DFT results

Q: What does DFT-PBE give for Co2NiPtB2 (Fmm2)?
A: The computed band gap Eg is 0.00 eV.

Task: estimate the DFT (LDA) result for orthorhombic divanadium pentoxide (Pmmn, orthorhombic) (remark: doubtful: it relaxed to a cell whose proportions differ from the given one's by over 8%).
Answer: E_form -2.53 eV/atom
Measurements on V2O5 (Pmmn) find a formation enthalpy of -370.6 kcal/mol (298.15 K).

Q: What does DFT-PBEsol give for the neutral Ga self-interstitial (Ga_i) in GaMo4S4Se4 (Cm, monoclinic) (26-atom supercell)?
A: The maximum atomic displacement in the host lattice is 0.333 angstrom.

Q: What does optB86b-vdW give for CuIn2 (C2/m, monoclinic) (remark: doubtful: it includes the strain energy of another functional's geometry)?
A: The E_form is 0.11 eV/atom.

Task: estimate the PET-MAD-S 1.6 (machine-learned potential) result for a two-dimensional crystal of GaSbSe2Te (R3m, rhombohedral) (thickness 1 layer) (remark: doubtful: it includes the strain energy of another functional's geometry).
Answer: E_form -0.31 eV/atom

Q: What does DFT (LDA) give for a (010)-oriented surface of AgAuPt2 (C2/m, monoclinic) (7.0 Å thick layer) (remark: doubtful: it includes the strain energy of another functional's geometry)?
A: The surface formation energy is 2.21 J m-2.

Task: estimate the PET-OMAD-S (machine-learned potential) result for HfNbS4 (P2/m) (remark: doubtful: it includes the strain energy of another functional's geometry).
Answer: E_form -1.31 eV/atom

Task: estimate the DFT-PBE result for the (110) surface of Heusler VMn2Al (Fm-3m) (4.1 Å film) (remark: doubtful: it includes the strain energy of another functional's geometry).
Answer: surface formation energy 2.29 J m-2

Task: estimate the vdW-DF result for a Cl-on-Br substitution (Cl_Br) in BrFPb (P4/nmm, tetragonal) (1 out of 8) (remark: doubtful: it includes the strain energy of another functional's geometry).
Answer: substitution energy -0.33 eV

Task: estimate the HSE03 result for the (11-20) surface of Cd2PCl (P3m1) (8.6 Å film).
Answer: computed Eg^dir 1.461 eV

Task: estimate the DFT-PBEsol result for a (11-20)-oriented slab of TlBiTe2 (thallium bismuth ditelluride) (thickness ≈ 11 Å, Lu substituted for the outermost Bi).
Answer: average nearest-neighbor distance 3.045 angstrom, thickness excluding van der Waals radii 9.211 angstrom and nearest-neighbour separation between a substitutional atom and the host film 2.865 angstrom

Q: What does DFT-PBEsol give for Mg2Zn (C2/m, monoclinic)?
A: The lattice parameter a is 10.31 angstrom, the lattice parameter b is 3.120 angstrom, the c is 7.783 angstrom, the density is 3.279 g/cm3, the average nearest-neighbor distance is 2.777 angstrom and the ∠(a, c) of the conventional cell is 112.8 deg.

Task: estimate the BLYP result for a (001)-oriented surface of rocksalt zirconium(III) nitride (Fm-3m, cubic) (11.4 Å thick layer).
Answer: density of states within about 0.2 eV of the Fermi energy 0.361 states/eV per atom

Task: estimate the DFT-PBE result for a Pb-on-Al substitution (Pb_Al) in Al3CuHf2 (R-3m, rhombohedral) (1 out of 12).
Answer: lattice parameter a 5.322 angstrom, c 12.52 angstrom, mean distance between the dopant and its 6 nearest neighbours 2.759 angstrom and volumetric strain based on volume per atom 2.568 %

Q: What does PBE+D3(BJ) give for a neutral Se vacancy (V_Se) (next to 3 W) in ordered W0.5Mo0.5Se2 (P-6m2, hexagonal) (relative to the pure elements, supercell of 24 atoms)?
A: The E_form is 3.20 eV.

Q: What does DFT-PBEsol give for a (11-20)-oriented surface of hcp rhenium (11.0 Å thick layer)?
A: The average nearest-neighbor distance is 2.597 angstrom, the extent of the slab's atomic coordinates along the surface normal is 9.336 angstrom and the separation of the closest pair of atoms is 2.534 angstrom.